DFT results

Al₄Mo₂Y in I4/mmm; r²SCAN; Y 4d electron count per atom (filled states) 2.3; Y 4d-band center vs. E_F (occupied states) -2.47 eV; Mo 4d electron count per atom (filled states) 5.4; Mo 4d-band center vs. E_F (occupied states) -2.22 eV; Al 3p electron count per atom (filled states) 2.2; Al 3p-band center vs. E_F (occupied states) -3.20 eV
Zn₄Au₃AgBa₂ in P4̄m2; r²SCAN; hyperbolic bandwidth 0.00 eV; mean imaginary dielectric constant ε₂ due to interband transitions at wavelengths of 800 to 2500 nm 36
Np₂PaNa₃S₆ in C2/m, Mössbauer hyperfine parameters of 237Np; r²SCAN; isomer shift (IS) at the Np site relative to NpAl₂ 23 mm/s
C₁₅H₁₈BrNO₄S in P2₁; r2SCAN+rVV10; S quadrupolar coupling magnitude 46.7 MHz; frequency of the uppermost S NQR line 24.7 MHz; bromine electric field gradient (V_zz) 74.6 ×10²¹ V/m²; asymmetry parameter η of the Br EFG tensor 0.08; Br quadrupolar coupling magnitude 557 MHz; frequency of the uppermost Br NQR line 279 MHz